Q: What does PBE0-D3(BJ)//ωB97X-D3(BJ) give for the reaction TaCl2(NH2)(g) → TaCl(NH2)(g) + Cl(g) (remark: not checked against measurements; a ground state's spin is unsure)?
A: The bond dissociation energy at 0 K is 4.95 eV.

Task: estimate the r2SCAN+rVV10 result for single Sb atom on unsupported 1H-phase WSe2 monolayer with one substitutional O at an upper-face Se site (adatom binding site reached from the lower side) (remark: this method missed its lab check).
Answer: height above the sheet's mid-plane -4.85 Å

Task: estimate the RPBE//r2SCAN+rVV10 result for the reaction OH* + EtSH → SEt* + H2O (surface group's replacement) on hydroxylated hexagonal La2O3(0001), with 10.0 OH per nm² (1.20 nm² cell) (remark: not checked against measurements; a barrierless path may exist; a higher saddle may lie on the way; a lower path may exist; the product isn't quite the equation's; the saddle covers only a later part of the step).
Answer: activation barrier (from an intermediate) 0.04 eV, transition-state energy (relative to the separated reactants) 0.18 eV, reverse barrier (from an intermediate) 0.04 eV and overall barrier (largest rise from any state to a later one, desorption included) 0.23 eV

Q: What does CCSD(T)//ωB97X-D3(BJ) give for the gas-phase dissociative ionization e⁻ + EtCpH → C7H9⁺ (SMILES C[CH]C1=CC=CC1) + H + 2 e⁻ (parent molecule: 1-ethylcyclopentadiene)?
A: The thermochemical threshold energy at 0 K is 10.02 eV.

Q: What does B2GP-PLYP-D3(BJ)//ωB97X-D3(BJ) give for the electron-attachment-induced fragmentation of vapor-phase GeCl2Br into GeClBr⁻ and neutral Cl (remark: not checked against measurements)?
A: The thermochemical threshold energy at 0 K is 0.45 eV.

Task: estimate the LAK on r2SCAN geometries result for an O atom (bonded to 1 In, 1 Ga and 1 Zn; 2.01 Å from the defect) at interstitial H (charge -1; as a hydroxyl; nearest metals Ga at 2.3 Å, Ga at 2.8 Å, In at 2.9 Å, Zn at 2.9 Å and In at 3.3 Å) in amorphous multicomponent oxide with In, Ga and Zn cations in a mole ratio of 2:2:1 (remark: such values missed their lab check; a learned potential made the glass; metals trap two of the electrons, and in HSE06 such forms are almost never as stable as charge +1; includes a lasting rearrangement of the glass; the sign means little, as η is near 1).
Answer: quadrupole coupling C_Q of ¹⁷O 3.81 MHz

Task: estimate the DD-r2SCAN result for a substitutional zinc impurity at the yttrium site in cubic yttrium(III) oxide (most stable configuration of each charge state) (remark: not checked against measurements).
Answer: relaxation volume (charge -1, Fermi level at the valence band top) -5.8 Å³, relaxation volume (charge -1, Fermi level at the conduction band bottom) -10.5 Å³, slope of the formation energy with tensile biaxial strain in the (001) plane (charge -1, Fermi level at the valence band top) 56 meV/%, slope of the formation energy with tensile strain under uniaxial stress along [110] (charge -1, Fermi level at the valence band top, minimum over orientations) 6 meV/% and slope of the formation energy with tensile strain under uniaxial stress along [110] (charge -1, Fermi level at the valence band top, maximum over orientations) 40 meV/%

Task: estimate the r2SCAN result for gallium(III) phosphide [F-43m, No. 216] (stretched along [100], otherwise unconstrained) (remark: this method missed its lab check).
Answer: ideal tensile strength (first peak of the true stress) 28.3 GPa and ratio of the ideal strength to the Young's modulus 0.269

Task: estimate the r2SCAN + T-matrix and Boltzmann transport result for Mn incorporated on the C sublattice in 4H-silicon carbide [#186] (4H, C(k) site, charge state +2, 3 unpaired electrons, off-center Mn resembling an interstitial-vacancy pair, free-carrier scattering neglected, defect concentration 1×10²⁰ cm⁻³, directionally averaged) (remark: this method missed its lab check on dopants that give free carriers; the defect's scattering is probably a little low; leaves out scattering by the defect's spin or reorientation).
Answer: reduction of the lattice thermal conductivity at 300 K 66 % and added thermal resistivity at 300 K 4.6 m K/kW

Q: What does transition-state theory on ωB97M-V//PBE0-D3(BJ) give for the gas-phase reaction Zn(OMe)2 + H2O → Zn(OH)(OMe) + MeOH (remark: not checked against measurements; the saddle lies below the separated products; the reactants first form a complex; the barrier from the reactants' complex may be much higher)?
A: The log10 of the rate per molecule in s⁻¹ under 100 Pa of the co-reactant (200 °C) is 4.8, the log10 of the rate per molecule in s⁻¹ under 100 Pa of the co-reactant (300 °C) is 4.4 and the log10 of the rate per molecule in s⁻¹ under 100 Pa of the co-reactant (400 °C) is 4.1.

Q: What does rev-vdW-DF2 give for an adlayer of (CH3)3CN on Si-terminated NbSi2(10-12) (2.05 nm² cell) (remark: not checked against measurements; lies above a mixture of thinner and denser layers in rev-vdW-DF2)?
A: The mean formation energy per adsorbate (3.4 per nm², against CH4(g), NH3(g) and H2(g)) is 2.03 eV.

Q: What does HSE06 on r2SCAN geometries give for heavily doped InGaZnO4 (R3m) in which 3.1×10²¹ tantalum atoms per cm³ replace 25% of the indium atoms (gallium and zinc occupying different crystal layers, neutral dopant superlattice, r2SCAN cell parameters of the undoped host, SOC excluded) (remark: this method missed its lab check)?
A: The rise of the absorption edge (undoped host with as many electrons in rigid bands) is 2.012 eV, the optical effective mass (undoped host with as many electrons in rigid bands) is 0.637 m_e and the unscreened plasma energy (undoped host with as many electrons in rigid bands) is 2.58 eV.

Q: What does LDA give for polar orthorhombic (Pca21) Hf0.25Zr0.75O2 with Ge on 6.25% of the cation sites (zero stress, one Zr23Hf7Ge2O64 SQS supercell, coherent switching path through the t-phase) (remark: the same calculation in r2SCAN+rVV10 missed its lab check; real films switch at far lower fields)?
A: The intrinsic coercive field from the path's steepest slope (forward) is 11.1 MV/cm and the intrinsic coercive field from the path's steepest slope (backward) is 9.7 MV/cm.

Q: What does r2SCAN give for an In atom (neighbours O at 2.09, 2.18, 2.27, 2.28 and 2.40 Å; H at 1.78 Å; nearest metal Zn at 2.92 Å; 1.78 Å from the defect) at interstitial H (charge -1; as H on metal; nearest metals In at 1.8 Å, Zn at 1.9 Å, In at 2.7 Å, Zn at 2.8 Å and Zn at 3.6 Å) in amorphous In-Ga-Zn oxide (In:Ga:Zn = 5:1:3) (remark: not checked against measurements; a learned potential made the glass; usually not the lowest form at this charge; without the cell's charged background, about 0.2 eV higher per unit of positive charge; with the core hole its sign may differ)?
A: The initial-state In 1s binding-energy shift (relative to its element's mean in the defect-free film) is -0.31 eV and the initial-state In 1s binding-energy shift (relative to the same atom without the defect) is -0.40 eV.

Q: What does r2SCAN give for the fluorine–hydrogen complex (F_O–H_i) in alpha-aluminium oxide [R-3c, No. 167] (net charge -2 e) (remark: such values missed their lab check)?
A: The initial-state O 1s binding-energy shift from the perfect crystal (one atom 3.0 Å from the defect's centre) is -1.21 eV, the initial-state O 1s binding-energy shift from the perfect crystal (one atom 3.1 Å from the defect's centre) is -0.70 eV, the initial-state O 1s binding-energy shift from the perfect crystal (one atom 3.2 Å from the defect's centre, the lower in value of 2 sorts there) is -1.43 eV, the initial-state O 1s binding-energy shift from the perfect crystal (one atom 3.2 Å from the defect's centre, the higher in value of 2 sorts there) is -0.81 eV, the initial-state O 1s binding-energy shift from the perfect crystal (one atom 3.5 Å from the defect's centre) is -0.67 eV and the initial-state O 1s binding-energy shift from the perfect crystal (one atom 3.8 Å from the defect's centre) is -1.52 eV.

Task: estimate the one-shot HSE06 on r2SCAN+rVV10 orbitals and geometries result for a free-standing (100)-cut membrane of rutile-structured SnO2 (P42/mnm) comprising 6 cationic layers (biaxially strained by -2%, no adsorbates) (remark: not checked against measurements; the k-mesh can miss a band edge).
Answer: ionisation energy (mean of both faces) 9.34 eV